First-principles data

surface reaction MoO2Br2_ads → MoO2Br_ads + Br_ads on Mo(110) with 10.7 × 10¹⁴ cm⁻² of preadsorbed Si, lateral cell area: 1.12 nm² by optB88-vdW//rev-vdW-DF2 (remark: the same calculation in rev-vdW-DF2 missed its lab check on clean surfaces' barriers; an adsorbed state may be short-lived; no saddle, as the path falls straight to the products; the top lies below the separated reactants or products) -> forward barrier on the proposed reaction coordinate, measured from the adsorbed reactant -0.05 eV
gas-phase dissociative ionization e⁻ + Rh(OMe)3 → Rh(OMe)2⁺ (rearranged) + OCH3 + 2 e⁻ by r2SCAN-D4//ωB97X-D3(BJ) (remark: not checked against measurements) -> thermochemical onset at 0 K 9.48 eV
hydrogenated amorphous SiC with 42 atomic percent hydrogen (simulated as Si40C44H60), reaction Si-Si + NH3 → Si-NH2 + H-Si of one molecule with one Si-Si bond, one typical site, d(Si–Si) = 2.33 Å, attacked Si coordination 1 H + 1 C + 2 Si, leaving Si coordination 3 C + 1 Si, angles to the bond at the leaving atom 99°, 103°, 114° by transition-state theory on r2SCAN+rVV10 (remark: not checked against measurements; the glass is a bond-switching model; other bonds change too; no tunnelling or back reaction) -> log10 of the frequency factor in s⁻¹ at 900 °C, zero-point term included 11.8
native cobalt oxide, modelled as wurtzite CoO(0001) with 5.7 bridging OH/nm², reaction MoCl5 → MoCl5* (between the inhibitors) at a full inhibitor layer of aniline (bound by aniline + OH* → C6H6N* + H2O; 3.6 per nm²), slab cell with a surface area of 1.40 nm² by HSE06-D3(BJ)//r2SCAN+rVV10 (remark: not checked against measurements; its electronic state is in doubt; the top may be a constrained point on the way into the layer) -> transition-state level, with the zero of energy at the separated reactants -1.19 eV
CF4 on fully dehydroxylated α-quartz SiO2(0001), closed by siloxane bridges, molecular adsorbate, areal density 0.70 nm⁻² by r2SCAN+rVV10 -> closest nonbonded contact between adsorbate F and surface O 3.04 Å, largest adsorption-induced change in C-F bond length 0.000 Å
Mg/Zr co-substituted wurtzite AlN with cation-site fractions of 16.7% Mg and 16.7% Zr, (0001) film, in-plane biaxial strain +3%, a single quasi-random Al32Mg8Zr8N48 configuration by LDA (remark: not checked against measurements) -> static dielectric constant perpendicular to c at fixed strain 10.25, static dielectric constant parallel to c at constant strain, ε∥^S 16.73
TiO2 in the anatase structure with Ti-site substitution of 1 Si per 8 f.u., (101) layer biaxially strained by 0%, P-42m space group by DD-PBE0 on r2SCAN+rVV10 geometries (remark: not checked against measurements) -> calculated band-gap energy 3.23 eV
asymmetric tilt boundary between (-6 6 5) and (-7 7 1) planes of two fcc Cu grains rotated by 24.7° about [110] by r2SCAN (remark: not checked against measurements; a lower structure may exist; may depend on the cell's size) -> EGB 0.87 J m⁻²
a single Au adatom on Ni(111) by r2SCAN+rVV10 (remark: this method missed its lab check on barriers) -> hopping diffusion barrier E_hop along the lowest-barrier direction 0.099 eV
the gas-phase dissociative ionization e⁻ + CFBrI → CFI + Br⁺ + 2 e⁻ by r2SCAN-D4//ωB97X-D3(BJ) (remark: not checked against measurements) -> thermochemical onset at 0 K 14.10 eV
H/Si(001)-(2×1), H-covered everywhere but the reaction site, reaction SiH4(g) → SiH3* + H* (dissociative adsorption; SiH3 goes to the Ge atom and H to the Si atom) at the two atoms of one dimer (bare Si and bare Ge), lateral cell area of 2.36 nm² by r2SCAN+rVV10 (remark: not checked against measurements) -> E_ads before reaction (negative = bound) -0.36 eV, ΔE_rxn from the separated reactants to the product -2.13 eV
4-layer WSe2 with AbA CaC AcA CaC stacking, stacking written from the bottom layer up, anion sites capitalized by rev-vdW-DF2 with spin-orbit coupling (remark: not checked against measurements) -> electrostatic potential offset of layer 2 relative to layer 1 (averaged over each layer's atoms, layers labelled from the bottom) 60.2 mV, electrostatic potential offset of layer 3 relative to layer 2 (averaged over each layer's atoms, layers labelled from the bottom) 0.5 mV, electrostatic potential offset of layer 4 relative to layer 3 (averaged over each layer's atoms, layers labelled from the bottom) -9.3 mV
non-polar orthorhombic (Pbcn) HfO2 with Sc on 6.25% of the cation sites and compensating vacancies on 1.56% of the O sites, clamped to the polar phase's (001) plane at -3% biaxial strain, in its own lowest orientation, one quasi-random Hf30Sc2O63 cell by r2SCAN (remark: not checked against measurements) -> calculated band-gap energy (counting any defect levels) 4.14 eV
excess fluorine atom in a-W2N, not ZPE-corrected, mean across cells by r2SCAN (remark: not checked against measurements; the glass itself settled at a site, which makes this unsure; a most stable site has a host atom moved to another place, and a lower one may have been missed; a cell of the glass isn't fully settled; a learned potential made the glass) -> solution energy per atom at the most stable site relative to F2 gas -3.10 eV
4H-silicon carbide, Cd atom occupying a Si lattice site, 4H, hex. Si site, net charge -2, 1E+20 defects/cc, excl. free-carrier scattering, orientation avg. by r2SCAN + T-matrix and Boltzmann transport (remark: this method missed its lab check on dopants that give free carriers; the defect's scattering is probably a little low) -> 200 K lattice thermal conductivity 244 W m⁻¹ K⁻¹, 400 K lattice thermal conductivity 124 W m⁻¹ K⁻¹, 600 K lattice thermal conductivity 87.2 W m⁻¹ K⁻¹
TaF5(a) + Al(a) → TaF4(a) + AlF(a) on Al3Ta(110) (Al-terminated) by optB88-vdW//rev-vdW-DF2 (remark: this method puts whole depositions too far uphill) -> ΔE_rxn (species adsorbed separately) 0.12 eV
gas-phase reaction ZnF(OH) → ZnF + OH by r2SCAN-D4//PBE0-D3(BJ) (remark: not checked against measurements) -> DH_298 (bond dissociation enthalpy) 393.4 kJ/mol
gaseous Sc(SiCl3)Cl2 by ωB97X-D3(BJ) -> dipole moment μ 1.31 D
the gas-phase reaction Lu(NEtMe)3 → LuH(NEtMe)2 + MeN=CHMe by transition-state theory on ωB97M-V//PBE0-D3(BJ) (remark: not checked against measurements; the saddle lies below the separated products) -> log10(k∞/s⁻¹) at 200 °C 1.2, log10(k∞/s⁻¹) at 300 °C 4.6, log10(k∞/s⁻¹) at 400 °C 7.0
gaseous BiCl2(NMe2) by PBE0-D3(BJ) -> r_min(Bi–Cl), centre to ligand 2.433 Å, longest Bi–Cl coordination distance at the Bi center 2.468 Å, R(Bi-N), central atom-ligand 2.101 Å, q(Bi) of the central atom, IAO 1.14 e, QTAIM charge on the central Bi 1.53 e
structurally distorted (100)-oriented cubic TaN with a bare surface, B atom (in B2H6; bonded to 4 H, and to Ta of the surface) of reacted B2H6 (rearranged), surface coverage 0.65 nm⁻² by r2SCAN ΔSCF on r2SCAN+rVV10 geometries (remark: its lab check passed, but had no case like this; the thin slab distorts; the surface is metastable, as it has a lower form; the slab is probably too thin, so it may be 0.4 eV off; other products may be lower) -> Fermi-referenced B 1s XPS binding energy calibrated to a single measured peak 189.62 eV
H-covered Si(111) at 11.7 H atoms/nm², starting from the clean (2×2) reconstruction with adatoms and rest atoms, removal of one surface atom as SiH3(g), A = 1.53 nm² per surface cell by rev-vdW-DF2//r2SCAN+rVV10 (remark: not checked against measurements; a rebuilt layer, which a real surface needn't reach; an upper bound) -> energy of removal at the most favourable site found, using surface ligands where any are needed 3.07 eV
amorphous mixed oxide of indium, gallium and zinc in the atomic proportions 2:2:1, O atom (bonded to 1 In and 3 Ga at 1.85 to 2.36 Å), defect-free, melt-quenched sample 5 by HSE06 on r2SCAN geometries (remark: such values missed their lab check; a learned potential made the glass) -> ¹⁷O QCC (C_Q) 2.98 MHz
gas-phase reaction Hf(CH3O)3Cp + SiH(NH2)3 → HfH(CH3O)3 + Si(NH2)3(cyclo[CHCHCHCHCH]), second reactant: a molecular model of a hydride on nitride; surface modeled: silicon nitride by ωB97M-V//ωB97X-D3(BJ) (remark: another of the model's groups binds in the highest saddle, which may lie too low) -> transmission coefficient κ (Eckart tunneling, highest TS, 100 °C) 1, transmission coefficient κ (Eckart tunneling, highest TS, 200 °C) 1, transmission coefficient κ (Eckart tunneling, highest TS, 300 °C) 1, transmission coefficient κ (Eckart tunneling, highest TS, 400 °C) 1
isolated F⁰–Ti⁰ atom pair, lowest electronic state identified by scalar-relativistic r2SCAN -> ε_HOMO(R = 0.125 Å) -3.29 eV, ε_HOMO(R = 0.15 Å) -3.08 eV, ε_HOMO(R = 0.2 Å) -2.86 eV, ε_HOMO(R = 0.25 Å) -2.67 eV, ε_HOMO(R = 0.3 Å) -3.07 eV, ε_HOMO(R = 0.35 Å) -3.41 eV
monolayer SnSe (SnS type), biaxial strain ε = +1%, uniform polarization switching, fixed cell by LDA (remark: not checked against measurements) -> transition barrier between opposite polarization states 0.40 meV per 4-atom cell
gaseous [Mo(OH)5]2 by PBE0-D3(BJ) (remark: a ground state's spin is unsure) -> electric dipole moment 0.14 D, HOMO level -6.73 eV, calculated HOMO-LUMO energy gap 4.04 eV, ZPE correction to the electronic energy 374.3 kJ/mol, standard entropy S° at 298 K 566 J/(mol K), harmonic wavenumber of the most intense infrared absorption 659 cm-1
a-GaZnO (Ga:Zn = 1:5), O atom (of a hydroxyl; neighbours Ga at 1.92 Å (which has 4 O), Zn at 2.01 Å (4 O); H at 0.985 Å; 0.99 Å from the defect) at interstitial H (charge -1; as a hydroxyl; nearest metals Ga at 2.4 Å, Zn at 2.5 Å, Zn at 2.5 Å, Zn at 2.6 Å and Zn at 3.0 Å) by r2SCAN ΔSCF (remark: a learned potential made the glass; it may ionize in a larger cell; metals trap two of the electrons, and in HSE06 such forms are almost never as stable as charge +1; includes a lasting rearrangement of the glass; without the cell's charged background, about 0.2 eV higher per unit of positive charge) -> oxygen 1s core-level binding energy minus its mean value in the film without defects 0.81 eV
gaseous SiH3(CH2SiMe3)⁺, doublet, cation of: (trimethylsilylmethyl)silane by ωB97X-D3(BJ) -> E_ZPE 4.416 eV
Ir_6 cluster on 1L-MoS2, lowest in energy among the flat-lying isomers by r2SCAN+rVV10 -> shortest Ir-Ir distance in the cluster 2.44 Å, minimum distance to surface S atoms 2.14 Å, Bader net charge on the supported cluster (positive = electron-deficient) 0.27 e, cluster net spin magnetic moment from Hirshfeld analysis 1.2 μB, metal–support adhesion energy of the whole cluster, with the free cluster held in its adsorbed shape (positive if bound) 6.63 eV
clean Ta(110), MoCl5 adsorbed, slab cell with a surface area of 1.23 nm² by optB88-vdW//r2SCAN+rVV10 (remark: not checked against measurements; a lower, reacted state exists) -> adsorption energy for molecular (undissociated) adsorption, negative if favourable -7.56 eV
sphalerite-type GaN with Y occupying 50% of the cation sublattice, zero pressure, one Ga24Y24N48 SQS by HSE06 on r2SCAN+rVV10 geometries (remark: not checked against measurements) -> highest occupied level relative to that of the wurtzite phase, aligned at the anions -0.05 eV, lowest unoccupied level relative to that of the wurtzite phase, aligned at the anions -0.18 eV